Simulation summary

According to HSE06 ΔSCF on r2SCAN+rVV10 geometries, a Si atom (bonded to O and 3 C) of intact adsorbed SiMe3(OEt) on a-Al2O3 (7.2 OH/nm²) (surface concentration Γ = 0.90 nm⁻²) (remark: its lab check passed, but had no case like this; one small patch, and a learned potential made the glass; the surface is metastable, as it has a lower form) has a BE(Si 2p3/2) relative to E_vac of the surface prior to adsorption (single-line experimental calibration) of 106.81 eV. According to LAK + Boltzmann transport with a constant mean free path, Hf6CoBi2 intermetallic (P-62m, No. 189) (geometry optimized at the r²SCAN level) (remark: the same calculation in r2SCAN missed its lab check; so anisotropic that a polycrystal's value can lie far from the mean) has a normal Hall coefficient at 295 K (low field along a, negative for n-type conduction) of -2.18 ×10⁻¹⁰ m³/C, an ordinary part of the weak-field Hall coefficient at 295 K for H//c (R_H < 0 if electron-like) of 46.3 ×10⁻¹⁰ m³/C and an ordinary Hall coefficient R_0 in the weak-field limit at 295 K, averaged over directions (negative for electron-like carriers) of 14.0 ×10⁻¹⁰ m³/C. At the ωB97M-V//ωB97X-D3(BJ) level, the gas-phase dissociation GeF4(SMe2)⁺ (in loosely held pieces) → GeF4 + Me2S⁺ (remark: not checked against measurements) shows a fragmentation energy at 0 K of 0.19 eV. According to r2SCAN meta-GGA, substitutional N on the O site in amorphous In-Ga-O (In:Ga = 2:1) (O site, first coordination shell in the undefected structure: 2 Ga (1.92, 1.94 Å) + 1 In (2.06 Å)) (remark: a learned potential made the glass; not checked against measurements, and a related check on crystals missed; a single hole may be bound too weakly; one site in one model) has a (0/+) charge transition level below the CBM of -0.18 eV and a (0/+) charge transition level above the VBM of 1.60 eV.